First-principles data

According to r²SCAN with HSE06 band edges, interstitial H in LiCa7Ge3H3 (Pnma) has a zero phonon line (electron capture at charge 0) of 1.05 eV and a relaxation energy (electron capture at charge 0) of 0.98 eV.
According to r²SCAN+rVV10 with HSE06 band edges, Zr$_{Bi}$ in orthorhombic Bi$_2$S$_3$ (site 4c at 0.01 0.25 0.17) (remark: further charges may be stable) has a zero phonon line (electron capture at charge +2) of 1.66 eV, a relaxation energy (electron capture at charge +2) of 0.24 eV, a mean phonon energy (electron capture at charge +2) of 22 meV, a lower bound on the Huang Rhys factor (electron capture at charge +2) of 10.7, a classical barrier to nonradiative capture (electron capture at charge +2) of 2.09 eV and an emission peak if radiative (electron capture at charge +2) of 1.42 eV.